DFT results

Mo(CH2CHCH2)Cp(CO)2 adsorbed on Mo(110) precovered with 4.6 O per nm², slab area 1.75 × 10⁻¹⁴ cm² per cell by r2SCAN+rVV10//rev-vdW-DF2 (remark: the same calculation in rev-vdW-DF2 missed its lab check on clean surfaces; it may split as it lands) -> adsorption energy difference from the bare surface (positive if weaker) 0.47 eV
CH3CH2OH adsorbate on Ru(0001) precovered with ethylcyclopentadienyl at an areal density of 1.9 nm⁻², slab area 1.59 × 10⁻¹⁴ cm² per cell by optB88-vdW//rev-vdW-DF2 (remark: the same calculation in rev-vdW-DF2 missed its lab check on clean surfaces; the clean surface's cell may differ in width; it binds differently on the clean surface) -> adsorption energy difference from the bare surface (positive if weaker) 0.13 eV